First-principles data

crystal & case & theory & mean length of the bonds involved in the stretch [angstrom] & Cartesian force constant of the bonded pair projected onto the bond axis [eV/Å²] & contribution of the assigned motion to the band [%] \\
\hline
alpha-cristobalite SiO₂ (101) surface carrying 4.9 × 10¹⁴ single silanols/cm² & band of the Si-O stretch of OH bonded to Si (mixed with the motion of the slab's own bonds; bend of OH bonded to Si; 7 modes per cell) at the reacting site before the step Hf-O-H* + HfCl4 → Hf-O-HfCl3* + HCl (earlier: HfCl4 binds at O-H and loses Cl as HCl, then H2O replaces the grafted group's Cl with OH, releasing HCl (three times)), 1.6 nm² supercell & r²SCAN+rVV10 & 1.620 & 27.8 & 60 \\